Q: What does PBEsol give for a Cd_Ga center in SrCu₂Ga (space group R-3m) (25% Cd)?
A: The density of states N(E) averaged over approximately E_F ± 0.4 eV is 0.470 states/eV per atom.

Q: What does r2SCAN give for Cd substituting for Mg in MgMnMo2N4 (space group P-3m1) (1 in 4)?
A: The density of states N(E) averaged over approximately E_F ± 0.4 eV is 0.277 states/eV per atom, the spin polarization near E_F is -8.34 %, the net spin magnetization integrated over the cell is 12.04 Bohr magnetons and the maximum local spin moment is 2.670 Bohr magnetons.